First-principles data

Task: estimate the r2SCAN result for rock salt Al0.83Sc0.17N with O on 12.5% of the anion sites and compensating vacancies on 4.17% of the cation sites (stress-free, one quasi-random Al38Sc8N42O6 cell) (remark: not checked against measurements).
Answer: unit-cell edge length a 4.127 Å

Q: What does PBE0-D3(BJ) give for the gas-phase reaction Ge(OiPr)4 + NH3 → Ge(NH2)(OiPr)3 + iPrOH?
A: The modulus of the imaginary harmonic frequency of the transition structure is 1093 cm⁻¹, the RTS(N-H) for bond breaking is 1.234 Å, the RTS(Ge-O) for bond breaking is 2.080 Å, the O···H separation in the TS structure for the nascent bond is 1.249 Å and the Ge···N separation in the TS structure for the nascent bond is 1.948 Å.